When Sn3Hf3C4Ge2 (P3m1) (at 1 GPa) is calculated with DFT (r2SCAN), the DOS within ~0.4 eV of EF is 0.316 states/eV per atom.
We ran DFT (r2SCAN) on Hf5SSe5Te4 (P3m1) and found that its DOS within ~0.4 eV of EF is 0.201 states/eV per atom.
When Ba4PdCuZn2 (P-6m2) is calculated with rVV10+SOC, the calculated energy band gap is 0.0 eV.
We ran r²SCAN+rVV10 on scandium ruthenium selenide (Sc6RuSe2) (No. 189) (under 3 GPa) and found that its DOS within ~0.2 eV of EF is 0.884 states/eV per atom.
We ran r²SCAN-L on copper zinc hafnium sulfide (Cu2ZnHfS4) (No. 82) (remark: doubtful) and found that its hole effective mass (harmonic mean over directions) is 1.710 m_0.
We ran MACE-MPA-0+D3(BJ) (machine-learned potential) on C3H3BrN2O3 (No. 11) and found that its V/N is 13 Å³ per atom.
We ran DFT (LDA) on C6Cl2N2S4 (No. 14) (under 2 GPa) and found that its calculated direct band gap is 0.753 eV.
We ran PET-OMAD-S (machine-learned potential) on barium zirconium nitride (BaZrN2) (No. 166) and found that its shear modulus (VRH average) is 88.80 GPa, its E_Hill is 220.2 GPa, its C11 is 261.7 GPa, its C12 is 78.41 GPa, its C13 is 68.88 GPa and its C33 is 316.2 GPa.
We ran DFT (PBEsol) on MgIn2SiSe6 (R-3) and found that its heat of formation is -0.5 eV/atom.
We ran DFT (r2SCAN) on MgLa2CoC (P4/mmm) (at 4 GPa) and found that its volumetric change is -4.799 %.
We ran hybrid DFT (HSE06) on iron gallium oxide (FeGaO4) (No. 109) (-0.8% (001) biaxial strain) and found that its calculated energy band gap is 0.7 eV.
We ran hybrid DFT (HSE06) on strontium lutetium hafnium oxide (SrLu2HfO6) (No. 148) and found that its bulk elastic modulus is 122 GPa.
We ran HSE12+SOC on Pb3CdTe4 (R-3m) and found that its calculated energy band gap is 0.5 eV.
We ran DFT (r2SCAN) on AuPbTeF (No. 129) and found that its me* is 0.28 m_0.
When rhenium tungsten oxide (ReW3O12) (No. 229) (at the lattice parameters of U3ReO12) is calculated with DFT (r2SCAN), the calculated energy band gap is 0.0 eV.
When strontium platinum phosphide (SrPtP6) (No. 12) is calculated with PET-OMat-S (machine-learned potential), the bulk elastic modulus is 44 GPa.
We ran DFT (PBEsol) on Cd5HgS5Te (No. 156) and found that its density is 5.516 g/cm^3, its average distance from each atom to its closest neighbor is 2.551 Å, its lattice parameter a is 4.205 Å, its lattice constant c is 20.65 Å and its average distance from the Hg site to its 4 nearest neighbors is 2.559 Å.
When silver manganese iodide (Ag2MnI6) (No. 225) is calculated with PBEsol+SOC, the DOS within ~0.2 eV of EF is 0.428 states/eV per atom, the max. atomic spin moment ms is 3.264 Bohr magnetons and the largest magnitude of the atomic orbital moment μL is 0.088 Bohr magnetons.
We ran DFT (r2SCAN) on Cd4MnS4Se (No. 82) (treated as non-magnetic) and found that its energy relative to the FM-initialized state is 3409 meV per Mn atom.
We ran DFT (PBEsol) on Li2Ge2Se3 (No. 12) (remark: without LO-TO splitting) and found that its ω_max(Γ) is 396 cm-1.
When intermetallic YNi2 (No. 227) is calculated with DFT (r2SCAN), the density is 7.573 g/cm^3, the average distance from each atom to its closest neighbor is 2.664 Å, the lattice parameter a is 7.126 Å and the average distance from the Y site to its 16 nearest neighbors is 2.987 Å. As measured, it has a = 7.188 Å (MgCu2 type (C15)).
When rubidium chromium sulfide (RbCrS2) (No. 15) is calculated with PET-OMat-S (machine-learned potential) (remark: doubtful: it relaxed to a cell whose proportions differ from the given one's by over 8%), the shear modulus (VRH average) is 8.78 GPa, the E_Hill is 23.06 GPa, the highest Γ-point phonon frequency of the simulation cell is 453.6 cm-1, the polycrystalline Poisson's ratio ν (Hill average) is 0.313, the isotropic aggregate VP is 3.250 km s⁻¹ and the isotropic aggregate VS is 1.696 km s⁻¹.
When intermetallic Ir4AgGa3 (No. 123) is calculated with hybrid DFT (HSE06), the calculated energy band gap is 0.0 eV.
When CdPb4Se3Te2 (No. 8) is calculated with MACE-MPA-0 (machine-learned potential), the heat of formation is -0.5 eV/atom.
When C2H3AuClN (No. 11) is calculated with HSE06+D3(BJ), the calculated direct band gap is 4.808 eV.
We ran DFT (PBEsol) on In2AgSb (P4/mmm) and found that its lowest zone-center optical phonon frequency (negative if imaginary) is -40.02 cm-1.
We ran HSE06+D3(BJ) on Sr3Sb2O4Te2 (No. 166) and found that its me* is 0.45 m_0.
We ran MACE-MPA-0 (machine-learned potential) on titanium indium nitride (Ti4InN3) (No. 194) and found that its C44 is 106.9 GPa, its polycrystalline Poisson's ratio ν (Hill average) is 0.257, its isotropic aggregate VP is 7.586 km s⁻¹, its isotropic aggregate VS is 4.337 km s⁻¹ and its elastic Debye temperature θD is 626.5 K.
We ran PET-OMAD-S (machine-learned potential) on intermetallic Ca2Li5Al2 (No. 123) and found that its heat of formation is 0.0 eV/atom.
When magnesium lead zinc telluride (Mg2PbZnTe4) (No. 6) (+0.5% [100] uniaxial strain) is calculated with GW (G0W0@PBEsol), the calculated direct band gap is 2.034 eV and the median photon energy hν for optical transitions is 4.763 eV.
When VCrB2 (Cm) is calculated with SevenNet-0 (machine-learned potential), the isotropic aggregate VS is 4.151 km s⁻¹ and the elastic Debye temperature θD is 673.9 K.
When BAl3As2P2 (Pm) is calculated with DFT (r2SCAN), the V/N is 19 Å³ per atom.